Calculated properties

DFT (r2SCAN) predicts that MgPd2Sb (Fm-3m) has a λ at the reflectance dip of 720 nm and a reflectivity at the bottom of the spectral dip of 30 %.
DFT (r2SCAN) gives the Mo-Pt-Ag compound MoPt₂Ag (P4/mmm) a λ at the reflectance dip of 580 nm and a reflectivity at the bottom of the spectral dip of 58 %.
DFT (r2SCAN) predicts that YIr2In7 (I4/mmm) has a λ at the reflectance dip of 430 nm and a reflectivity at the bottom of the spectral dip of 45 %.
DFT (r2SCAN) gives Ta6PdAu (Pm-3) a λ at the reflectance dip of 410 nm and a reflectivity at the bottom of the spectral dip of 59 %.
r²SCAN+rVV10 gives the Ba-Bi compound BaBi₃ (Cmcm) a λ at the reflectance dip of 420 nm and a reflectivity at the bottom of the spectral dip of 44 %.
DFT (r2SCAN) gives the Y-Ru-Cu compound Y₃RuCu₂ (P4/mmm) a λ at the reflectance dip of 400 nm and a reflectivity at the bottom of the spectral dip of 31 %.
DFT (r2SCAN) gives TiVCrFe (P4mm) a λ at the reflectance dip of 530 nm and a reflectivity at the bottom of the spectral dip of 52 %.
DFT (r2SCAN) predicts that Sc₆C₂S (P-31m) has a λ at the reflectance dip of 510 nm and a reflectivity at the bottom of the spectral dip of 27 %.
DFT (r2SCAN) gives Cu3Ge (I4/mmm) a λ at the reflectance dip of 510 nm and a reflectivity at the bottom of the spectral dip of 55 %.
DFT (r2SCAN) gives YRhGa4Al (P4/mmm) a λ at the reflectance dip of 440 nm and a reflectivity at the bottom of the spectral dip of 49 %.
DFT (r2SCAN) predicts that Sc3SnN (Cmmm) has a λ at the reflectance dip of 440 nm and a reflectivity at the bottom of the spectral dip of 37 %.
DFT (r2SCAN) predicts that Ac₂AuO₂ (actinium gold oxide) (I4/mmm) has a λ at the reflectance dip of 660 nm and a reflectivity at the bottom of the spectral dip of 5 %.